DFT results

We ran HSE06 on Rh on Ce's site in ceria (CeO2) [Fm-3m] and found that its r_min(Rh–O), charge state q = +4 is 1.92 Å, its magnitude of the Rh displacement from its lattice site for defect charge +4 is 0.46 Å, its r_min(Rh–O), charge state q = 0 is 2.07 Å, its magnitude of the Rh displacement from its lattice site for defect charge 0 is 0.03 Å, its r_min(Rh–O), charge state q = -1 is 2.13 Å and its magnitude of the Rh displacement from its lattice site for defect charge -1 is 0.00 Å.